Computed values

PBEsol gives Zr<sub>2</sub>VCu<sub>3</sub> in R-3m an elastic constant C13 of 90.71 GPa, an elastic constant C33 of 251.4 GPa, an elastic constant C44 of 60.11 GPa, a highest zone-centre vibration of the computed cell of 297.4 cm⁻¹, a largest spin moment on one atom of 0.880 μB and a Poisson's ratio (Hill average) of 0.327. LDA gives NiAuSn<sub>3</sub> (100) in P2<sub>1</sub>/c (t<sub>film</sub> = 13.1 Å) a work function of 4.59 eV. MACE-MPA-0 (machine-learned potential) gives the (100) surface of GaAlBAs3 in Imm2 (5.6 Å film) a surface energy of 0.52 J/m². r²SCAN+rVV10 predicts that the neutral oxygen interstitial in MgIrP in P31m (27-atom supercell, elemental reference states) (remark: doubtful: it includes the strain energy of another functional's geometry) has a formation energy of -0.12 eV.